DFT results

r²SCAN+rVV10 run on pyrite-type SiN2 finished: shear modulus = 372 GPa, Young's modulus = 827 GPa
r2SCAN run on Ba(OCN)I in Pnma, no. 62 finished: shear modulus = 14 GPa, Young's modulus = 37 GPa
r2SCAN run on HoAs in Fm-3m finished: shear modulus = 61 GPa, Young's modulus = 147 GPa
r2SCAN run on Cu2InAlSe2S2 in P1 finished: shear modulus = 29 GPa, Young's modulus = 77 GPa
r²SCAN+rVV10 run on low-pressure magnesium boron nitride finished: shear modulus = 40 GPa, Young's modulus = 108 GPa
r²SCAN+rVV10 run on LiHg2GaS4 in I-42m, no. 121 finished: shear modulus = 17 GPa, Young's modulus = 46 GPa
r2SCAN run on Ba5SrO6 in C2/m, no. 12 finished: shear modulus = 39 GPa, Young's modulus = 101 GPa
r2SCAN run on Ca3LaNi2 in C2/m, no. 12 finished: shear modulus = 13 GPa, Young's modulus = 34 GPa
r2SCAN run on La16Ni8O33 in I-4 finished: shear modulus = 69 GPa, Young's modulus = 175 GPa
r2SCAN run on YTi2N in Cmmm, no. 65 finished: shear modulus = 62 GPa, Young's modulus = 156 GPa
r2SCAN run on La3Al2O7 in I4/mmm finished: shear modulus = 107.3 GPa, Young's modulus = 271 GPa
r²SCAN+rVV10 run on KMgCl3 in Pm-3m finished: shear modulus = 23 GPa, Young's modulus = 57 GPa